Relaxed structures from a DFT study of CHCCHCH2CHC adsorbed on Pt(111)

They can include metastable forms and reference structures, such as a clean host or a free molecule. Learned potentials proposed many of the starting structures, and made any amorphous part.

A slab (C6H5Pt76), relaxed in rev-vdW-DF2 with the first 38 atoms held:
87
Lattice="12.1874 0 0 -6.0937 10.5546 0 0 0 25" pbc="T T F"
Pt 0 0 6
Pt 4.811 0.555 6
Pt 9.622 1.111 6
Pt 2.245 1.667 6
Pt 7.056 2.222 6
Pt -0.321 2.777 6
Pt 4.49 3.333 6
Pt 9.301 3.889 6
Pt 1.924 4.444 6
Pt 6.735 5 6
Pt -0.641 5.555 6
Pt 4.169 6.111 6
Pt -3.207 6.666 6
Pt 1.604 7.222 6
Pt 6.414 7.777 6
Pt -0.962 8.333 6
Pt 3.849 8.888 6
Pt -3.528 9.444 6
Pt 1.283 9.999 6
Pt 3.207 0.37 8.283
Pt 8.018 0.926 8.283
Pt 0.641 1.481 8.283
Pt 5.452 2.037 8.283
Pt 10.263 2.592 8.283
Pt 2.886 3.148 8.283
Pt 7.697 3.703 8.283
Pt 0.321 4.259 8.283
Pt 5.132 4.814 8.283
Pt -2.245 5.37 8.283
Pt 2.566 5.925 8.283
Pt 7.377 6.481 8.283
Pt 0 7.036 8.283
Pt 4.811 7.592 8.283
Pt -2.566 8.147 8.283
Pt 2.245 8.703 8.283
Pt -5.132 9.258 8.283
Pt -0.321 9.814 8.283
Pt 4.49 10.369 8.283
Pt 1.591 0.175 10.52
Pt 6.408 0.742 10.539
Pt 3.844 1.835 10.531
Pt 6.09 3.514 10.532
Pt 5.756 6.282 10.527
Pt 3.188 7.404 10.527
Pt -4.174 7.929 10.546
Pt 5.435 9.074 10.521
Pt 2.863 10.194 10.532
Pt 11.225 1.319 10.592
Pt 8.673 2.446 10.593
Pt 1.273 2.967 10.572
Pt -1.281 4.077 10.585
Pt 3.5 4.616 10.56
Pt 8.351 5.18 10.572
Pt 0.959 5.722 10.569
Pt -1.589 6.83 10.582
Pt 0.598 8.506 10.585
Pt -1.921 9.593 10.572
Pt 4.799 0.556 12.846
Pt 2.262 1.63 12.811
Pt 7.03 2.198 12.846
Pt 4.527 3.31 12.837
Pt 6.698 4.996 12.825
Pt 4.184 6.111 12.836
Pt 1.659 7.266 12.831
Pt 6.346 7.784 12.824
Pt 3.822 8.887 12.83
Pt -3.579 9.496 12.815
Pt 1.232 9.984 12.848
Pt 6.06 10.478 12.845
Pt 9.541 1.052 12.85
Pt -0.404 2.585 12.928
Pt -0.532 5.588 12.88
Pt -3.33 6.741 12.861
Pt 9.233 3.844 13.003
Pt 2.083 4.409 12.957
Pt -0.992 8.329 13.066
C 0.422 4.21 13.977
C -1.914 5.884 14.328
C -2.065 7.281 14.473
C -2.434 4.646 14.916
C -0.159 3.396 14.97
H -2.437 7.793 15.367
H 0.51 2.744 15.543
H 8.825 4.791 15.489
C -1.458 3.744 15.666
H 10.212 2.811 15.939
H -1.198 4.246 16.624

A slab (C6H5Pt76), relaxed in rev-vdW-DF2 with the first 38 atoms held:
87
Lattice="12.1874 0 0 -6.0937 10.5546 0 0 0 25" pbc="T T F"
Pt 0 0 6
Pt 4.811 0.555 6
Pt 9.622 1.111 6
Pt 2.245 1.667 6
Pt 7.056 2.222 6
Pt -0.321 2.777 6
Pt 4.49 3.333 6
Pt 9.301 3.889 6
Pt 1.924 4.444 6
Pt 6.735 5 6
Pt -0.641 5.555 6
Pt 4.169 6.111 6
Pt -3.207 6.666 6
Pt 1.604 7.222 6
Pt 6.414 7.777 6
Pt -0.962 8.333 6
Pt 3.849 8.888 6
Pt -3.528 9.444 6
Pt 1.283 9.999 6
Pt 3.207 0.37 8.283
Pt 8.018 0.926 8.283
Pt 0.641 1.481 8.283
Pt 5.452 2.037 8.283
Pt 10.263 2.592 8.283
Pt 2.886 3.148 8.283
Pt 7.697 3.703 8.283
Pt 0.321 4.259 8.283
Pt 5.132 4.814 8.283
Pt -2.245 5.37 8.283
Pt 2.566 5.925 8.283
Pt 7.377 6.481 8.283
Pt 0 7.036 8.283
Pt 4.811 7.592 8.283
Pt -2.566 8.147 8.283
Pt 2.245 8.703 8.283
Pt -5.132 9.258 8.283
Pt -0.321 9.814 8.283
Pt 4.49 10.369 8.283
Pt 1.601 0.18 10.523
Pt 11.218 1.301 10.534
Pt 3.853 1.843 10.523
Pt 1.279 2.976 10.533
Pt 6.105 3.505 10.534
Pt 3.522 4.629 10.534
Pt 5.773 6.292 10.534
Pt 3.186 7.4 10.547
Pt 5.45 9.069 10.517
Pt 6.436 0.723 10.576
Pt 8.675 2.436 10.574
Pt -1.281 4.089 10.566
Pt 8.357 5.179 10.577
Pt 0.942 5.762 10.599
Pt -1.603 6.843 10.575
Pt -4.154 7.93 10.599
Pt 0.64 8.521 10.562
Pt -1.922 9.609 10.556
Pt 2.866 10.196 10.562
Pt 12.172 0.017 12.831
Pt 4.784 0.603 12.823
Pt 9.619 1.098 12.84
Pt 2.246 1.697 12.827
Pt 7.052 2.205 12.843
Pt -0.288 2.741 12.826
Pt 4.495 3.341 12.822
Pt 1.954 4.445 12.838
Pt 6.701 5 12.81
Pt 4.179 6.111 12.84
Pt 6.351 7.816 12.847
Pt 3.873 8.9 12.803
Pt -3.578 9.535 12.843
Pt 1.655 7.225 12.947
Pt -1.045 8.369 12.863
Pt 9.282 3.82 12.971
Pt -0.564 5.532 12.954
Pt -3.331 6.812 12.956
Pt 1.259 9.983 13.006
C -2.218 5.36 14.019
C 1.126 8.54 14.473
C -0.24 8.158 14.694
C -2.843 6.164 15.005
H 1.839 8.639 15.305
H 8.413 5.75 15.412
C -0.817 7.656 15.81
C -2.216 7.153 15.981
H -2.908 8.019 16.024
H -0.197 7.646 16.716
H -2.294 6.68 16.976

A slab (C6H5Pt76), relaxed in rev-vdW-DF2 with the first 38 atoms held:
87
Lattice="12.1874 0 0 -6.0937 10.5546 0 0 0 25" pbc="T T F"
Pt 0 0 6
Pt 4.811 0.555 6
Pt 9.622 1.111 6
Pt 2.245 1.667 6
Pt 7.056 2.222 6
Pt -0.321 2.777 6
Pt 4.49 3.333 6
Pt 9.301 3.889 6
Pt 1.924 4.444 6
Pt 6.735 5 6
Pt -0.641 5.555 6
Pt 4.169 6.111 6
Pt -3.207 6.666 6
Pt 1.604 7.222 6
Pt 6.414 7.777 6
Pt -0.962 8.333 6
Pt 3.849 8.888 6
Pt -3.528 9.444 6
Pt 1.283 9.999 6
Pt 3.207 0.37 8.283
Pt 8.018 0.926 8.283
Pt 0.641 1.481 8.283
Pt 5.452 2.037 8.283
Pt 10.263 2.592 8.283
Pt 2.886 3.148 8.283
Pt 7.697 3.703 8.283
Pt 0.321 4.259 8.283
Pt 5.132 4.814 8.283
Pt -2.245 5.37 8.283
Pt 2.566 5.925 8.283
Pt 7.377 6.481 8.283
Pt 0 7.036 8.283
Pt 4.811 7.592 8.283
Pt -2.566 8.147 8.283
Pt 2.245 8.703 8.283
Pt -5.132 9.258 8.283
Pt -0.321 9.814 8.283
Pt 4.49 10.369 8.283
Pt 3.825 1.837 10.546
Pt 3.527 4.595 10.536
Pt 0.957 5.705 10.528
Pt 5.777 6.279 10.519
Pt -1.609 6.835 10.528
Pt 3.21 7.385 10.526
Pt -4.18 7.954 10.53
Pt 0.635 8.498 10.515
Pt -1.934 9.628 10.529
Pt 2.903 10.171 10.55
Pt 1.58 0.191 10.584
Pt 6.425 0.743 10.558
Pt 11.219 1.288 10.607
Pt 8.664 2.398 10.556
Pt 1.241 2.929 10.613
Pt 6.104 3.476 10.57
Pt -1.275 4.028 10.595
Pt 8.357 5.16 10.552
Pt 5.461 9.093 10.608
Pt 4.847 0.513 12.831
Pt 4.53 3.326 12.847
Pt 1.944 4.454 12.826
Pt 6.702 5.011 12.827
Pt -0.657 5.602 12.818
Pt 4.164 6.064 12.832
Pt -3.231 6.688 12.839
Pt 1.573 7.167 12.823
Pt 6.394 7.704 12.85
Pt -0.995 8.326 12.827
Pt 3.78 8.757 12.849
Pt -3.537 9.399 12.817
Pt 1.227 9.878 12.807
Pt 9.522 0.955 12.856
Pt 2.426 1.644 12.917
Pt 9.232 3.986 12.885
Pt 7.04 2.232 12.992
Pt 5.988 10.384 12.988
Pt -0.337 2.858 13.08
C 0.802 1.453 13.948
C 8.394 1.818 14.445
C 9.527 2.656 14.357
C 0.258 0.72 15.024
C -1.348 2.656 14.985
H 8.102 1.238 15.328
H -1.099 3.598 15.492
H 0.879 0.013 15.582
C 11.295 1.39 15.737
H 10.453 0.691 15.874
H -0.542 1.673 16.746

A slab (C6H5Pt76), relaxed in rev-vdW-DF2 with the first 38 atoms held:
87
Lattice="12.1874 0 0 -6.0937 10.5546 0 0 0 25" pbc="T T F"
Pt 0 0 6
Pt 4.811 0.555 6
Pt 9.622 1.111 6
Pt 2.245 1.667 6
Pt 7.056 2.222 6
Pt -0.321 2.777 6
Pt 4.49 3.333 6
Pt 9.301 3.889 6
Pt 1.924 4.444 6
Pt 6.735 5 6
Pt -0.641 5.555 6
Pt 4.169 6.111 6
Pt -3.207 6.666 6
Pt 1.604 7.222 6
Pt 6.414 7.777 6
Pt -0.962 8.333 6
Pt 3.849 8.888 6
Pt -3.528 9.444 6
Pt 1.283 9.999 6
Pt 3.207 0.37 8.283
Pt 8.018 0.926 8.283
Pt 0.641 1.481 8.283
Pt 5.452 2.037 8.283
Pt 10.263 2.592 8.283
Pt 2.886 3.148 8.283
Pt 7.697 3.703 8.283
Pt 0.321 4.259 8.283
Pt 5.132 4.814 8.283
Pt -2.245 5.37 8.283
Pt 2.566 5.925 8.283
Pt 7.377 6.481 8.283
Pt 0 7.036 8.283
Pt 4.811 7.592 8.283
Pt -2.566 8.147 8.283
Pt 2.245 8.703 8.283
Pt -5.132 9.258 8.283
Pt -0.321 9.814 8.283
Pt 4.49 10.369 8.283
Pt 1.616 0.17 10.527
Pt 6.436 0.747 10.529
Pt 3.865 1.845 10.531
Pt 6.103 3.523 10.534
Pt 3.532 4.629 10.544
Pt -4.173 7.931 10.526
Pt 5.456 9.064 10.526
Pt -1.907 9.612 10.517
Pt 11.227 1.308 10.559
Pt 8.684 2.428 10.576
Pt 1.284 2.947 10.558
Pt -1.282 4.089 10.59
Pt 8.333 5.165 10.576
Pt 0.972 5.741 10.573
Pt 5.723 6.284 10.594
Pt -1.589 6.827 10.573
Pt 3.213 7.41 10.572
Pt 0.684 8.523 10.578
Pt 2.918 10.238 10.574
Pt 4.852 0.54 12.832
Pt 2.349 1.559 12.844
Pt 7.031 2.253 12.83
Pt -0.116 2.735 12.847
Pt 4.545 3.305 12.838
Pt 2.024 4.302 12.835
Pt -3.233 6.699 12.848
Pt 6.408 7.78 12.84
Pt -0.973 8.379 12.828
Pt 3.892 8.972 12.82
Pt -3.498 9.414 12.822
Pt 1.309 10.089 12.845
Pt -6.034 10.502 12.81
Pt 6.683 5.039 12.856
Pt -0.66 5.621 12.933
Pt 1.577 7.38 12.9
Pt 9.632 1.147 13.016
Pt 9.234 3.996 12.98
Pt 4.113 6.129 13.069
C 10.333 2.741 14.013
C 1.527 5.483 14.343
C 2.601 6.398 14.456
C -0.75 2.888 14.909
C 0.154 5.41 14.882
H -0.467 1.976 15.448
H -0.096 6.324 15.445
H 2.868 6.941 15.372
C -0.363 4.174 15.638
H -1.254 4.504 16.201
H 0.399 3.904 16.391
